When a (110)-oriented surface of CoAg₃Zn₄ (space group P4/mmm, No. 123) (film thickness 8.0 Å) is calculated with PBEsol+DMFT, the calculated band gap is 0.00 eV.

We ran HISS on a (101̄0)-oriented surface of Fe₅Sn (space group P3̄m1, No. 164) (film thickness 10.6 Å) and found that its calculated band gap is 0.00 eV.

We ran HSE06 on Ta2V2Si4As3P (space group I4mm) and found that its calculated band gap is 0.00 eV.

When a (110)-cut slab of CaLaZnIn (approx. thickness 8 Å, Eu instead of the outermost Ca) is calculated with HSE06, the calculated band gap is 0.00 eV.

We ran BEEF-vdW on the (100) surface of CaPd2Zn2 (space group I4/mmm) (8.2 Å film) and found that its calculated band gap is 0.00 eV.

When rock-salt YN (space group Fm-3m) is calculated with TPSSh, the calculated band gap is 0.79 eV. When YN (Fm-3m) is measured, the band gap is 1.5 eV.

We ran HISS+SOC on a free-standing 2D crystal of In₂HfSe₃ (space group P2₁/m, No. 11) (2-layer slab) and found that its calculated band gap is 0.90 eV.

We ran mTASK on a sheet of Te2As2Se (space group R-3m) (1 layer) and found that its calculated band gap is 1.19 eV. When bulk Te2As2Se (amorphous) is measured, the optical gap is 1.2 eV (absorption gap extrapolated to 0 K).

When a (010)-oriented surface of Ca₂ZrO₄ (space group Pbam, No. 55) (film thickness 9.8 Å) is calculated with HSEsol, the calculated band gap is 4.83 eV.

We ran HSE06 on a (100)-oriented surface of CsKPdH₄ (space group I4̄m2, No. 119) (film thickness 12.1 Å) and found that its calculated band gap is 3.76 eV.

We ran r²SCAN on the (010) surface of Pb3SSeTe (space group P21/m) (8.7 Å film) and found that its calculated band gap is 1.52 eV.

We ran LDA on a free-standing 2D crystal of ZrSn₂S₄Se₂ (space group C2/m, No. 12) (2-layer slab) and found that its calculated band gap is 0.52 eV.

We ran PBEsol on a (100)-oriented surface of CuBiO₃ (space group Pnma, No. 62) (film thickness 13.2 Å) and found that its calculated band gap is 0.00 eV.

When the (11-20) surface of Zr3TiAs4 (space group P3m1) (7.5 Å film) is calculated with r2SCAN+SOC, the calculated band gap is 0.00 eV.

We ran PBEsol on a (112̄0)-oriented surface of RaWF₆ (space group R3̄m, No. 166) (film thickness 11.4 Å) and found that its calculated band gap is 0.00 eV.

We ran vdW-DF3-opt2 on Al3BNP3 (space group Cm) and found that its calculated band gap is 0.17 eV.